monoclinic Ni3Pd2Ag3 in C2, #5 by PBEsol+DMFT → largest local d moment surviving at long times in the paramagnet 0.698 Bohr magnetons, instantaneous d-shell moment (maximum over sites) 1.030 Bohr magnetons, quasiparticle mass enhancement 1/Z 4.388